First-principles data

At the PBEsol (partly with r2SCAN force constants) + T-matrix and Boltzmann transport level, an Au_C center in C [Fd-3m] (charge -1, 2 unpaired electrons, no free-carrier scattering) (remark: the same calculation in r2SCAN missed its lab check on dopants that give free carriers; leaves out scattering by the defect's spin or reorientation; rough, as its spin state depends on the k-points) shows a defect concentration for a 10% reduction in lattice thermal conductivity at 300 K of 3.7e+17 cm⁻³ and a defect concentration for a 50% reduction in lattice thermal conductivity at 300 K of 8.9e+18 cm⁻³.
According to r2SCAN + T-matrix and Boltzmann transport, Ru on Si's site in 3C-SiC [F-43m] (neutral) (remark: this method missed its lab check; may not be converged in the phonon mesh) has a defect concentration for a 10% reduction in lattice thermal conductivity at 300 K of 2.1e+18 cm⁻³ and a defect concentration for a 50% reduction in lattice thermal conductivity at 300 K of 6.9e+19 cm⁻³.
At the HSE06 (partly with r2SCAN force constants) + T-matrix and Boltzmann transport level, a Ga_In center in c-In2O3 (S6-symmetric In site, neutral) (remark: the same calculation in r2SCAN missed its lab check) shows a defect concentration for a 10% reduction in lattice thermal conductivity at 300 K of 5.2e+20 cm⁻³.
At the HSE06 (partly with r2SCAN force constants) + T-matrix and Boltzmann transport level, a Mg_i center in diamond-cubic Ge (charge +2, no free-carrier scattering) (remark: the same calculation in r2SCAN missed its lab check on dopants that give free carriers) shows a defect concentration for a 10% reduction in lattice thermal conductivity at 300 K of 3.5e+19 cm⁻³.